Calculated properties

amorphous Si4O5N2, reaction Si-O + H2 → Si-H + H-O of one molecule with one Si-O bond, at one 1.65 Å bond picked as typical, with the attacked Si bonded to 2 O and 2 N, and the leaving O to 2 Si at an angle of 139° to the bond / r2SCAN+rVV10 (remark: this method missed its lab check on reaction energies; a learned potential made the glass) / change in Gibbs free energy on reaction at 1 bar per gaseous species and 25 °C 2.59 eV / change in Gibbs free energy on reaction at 1 bar per gaseous species and 400 °C 3.07 eV / change in Gibbs free energy on reaction at 1 bar per gaseous species and 900 °C 3.71 eV
LaAlO3 (amorphous), reaction Al-O + H2 → Al-H + H-O of one molecule with one Al-O bond, at one 1.78 Å bond picked as typical, with the attacked Al bonded to 4 O, and the leaving O to 2 Al and 1 La at angles of 114° and 122° to the bond / r2SCAN+rVV10 (remark: this method missed its lab check on reaction energies; a learned potential made the glass; other bonds change too; the search is unsure in glasses with a metal) / change in Gibbs free energy on reaction at 1 bar per gaseous species and 25 °C 2.17 eV / change in Gibbs free energy on reaction at 1 bar per gaseous species and 400 °C 2.66 eV / change in Gibbs free energy on reaction at 1 bar per gaseous species and 900 °C 3.32 eV
Hf2Si2O5N2 (amorphous), reaction Si-O + HBr → Si-Br + H-O of one molecule with one Si-O bond, at one 1.61 Å bond picked for a low transition state, with the attacked Si bonded to 3 O and 1 N, and the leaving O to 2 Si at an angle of 176° to the bond / r2SCAN+rVV10 (remark: this method missed its lab check on reaction energies; a learned potential made the glass; other bonds change too; the search is unsure in glasses with a metal; the attacked bond doesn't fully break) / change in Gibbs free energy on reaction at 1 bar per gaseous species and 25 °C 1.57 eV / change in Gibbs free energy on reaction at 1 bar per gaseous species and 400 °C 2.16 eV / change in Gibbs free energy on reaction at 1 bar per gaseous species and 900 °C 2.93 eV
Al3O3N (amorphous), reaction Al-N + HCl → Al-Cl + H-N of one molecule with one Al-N bond, at one 1.97 Å bond picked for a low transition state and for a low product, with the attacked Al bonded to 2 O and 2 N, and the leaving N to 4 Al at angles of 106°, 113° and 117° to the bond / r2SCAN+rVV10 (remark: this method missed its lab check on reaction energies; a learned potential made the glass; other bonds change too; the search is unsure in glasses with a metal; the molecule falls apart with no barrier; includes a lasting rearrangement of the glass) / change in Gibbs free energy on reaction at 1 bar per gaseous species and 25 °C 0.50 eV / change in Gibbs free energy on reaction at 1 bar per gaseous species and 400 °C 1.10 eV / change in Gibbs free energy on reaction at 1 bar per gaseous species and 900 °C 1.88 eV
BPSG oxide with atomic ratios B/Si = 3/14 and P/Si = 2/14 (simulation cell Si28B6P4O75), reaction Si-O + H2S → Si-SH + H-O of one molecule with one Si-O bond, at one 1.62 Å bond picked as typical, with the attacked Si bonded to 4 O, and the leaving O to 2 Si at an angle of 136° to the bond / r2SCAN+rVV10 (remark: this method missed its lab check on reaction energies; the glass is a bond-switching model) / change in Gibbs free energy on reaction at 1 bar per gaseous species and 25 °C 1.80 eV / change in Gibbs free energy on reaction at 1 bar per gaseous species and 400 °C 2.44 eV / change in Gibbs free energy on reaction at 1 bar per gaseous species and 900 °C 3.25 eV
non-crystalline sp² BN, reaction B-N + HBr → B-Br + H-N of one molecule with one B-N bond, at one 1.45 Å bond picked for a low transition state, with the attacked B bonded to 3 N, and the leaving N to 3 B at angles of 112° and 115° to the bond / r2SCAN+rVV10 (remark: this method missed its lab check on reaction energies; the glass is a bond-switching model; the molecule splits at another bond first; the attacked bond doesn't fully break) / change in Gibbs free energy on reaction at 1 bar per gaseous species and 25 °C -0.32 eV / change in Gibbs free energy on reaction at 1 bar per gaseous species and 400 °C 0.29 eV / change in Gibbs free energy on reaction at 1 bar per gaseous species and 900 °C 1.07 eV
GeSe (amorphous), reaction Ge-Ge + H2O → Ge-OH + H-Ge of one molecule with one Ge-Ge bond, at one 2.47 Å bond picked as typical, with the attacked Ge bonded to 2 Se and 2 Ge, and the leaving Ge to 2 Se and 2 Ge at angles of 91°, 102° and 151° to the bond / r2SCAN+rVV10 (remark: this method missed its lab check on reaction energies; a learned potential made the glass) / change in Gibbs free energy on reaction at 1 bar per gaseous species and 25 °C 1.68 eV / change in Gibbs free energy on reaction at 1 bar per gaseous species and 400 °C 2.26 eV / change in Gibbs free energy on reaction at 1 bar per gaseous species and 900 °C 2.99 eV
HfSiO4 (amorphous), reaction Si-O + HCl → Si-Cl + H-O of one molecule with one Si-O bond, at one 1.65 Å bond picked as typical, with the attacked Si bonded to 4 O, and the leaving O to 1 Si and 2 Hf at angles of 125° and 137° to the bond / r2SCAN+rVV10 (remark: this method missed its lab check on reaction energies; a learned potential made the glass; other bonds change too; the search is unsure in glasses with a metal) / change in Gibbs free energy on reaction at 1 bar per gaseous species and 25 °C 1.49 eV / change in Gibbs free energy on reaction at 1 bar per gaseous species and 400 °C 2.07 eV / change in Gibbs free energy on reaction at 1 bar per gaseous species and 900 °C 2.81 eV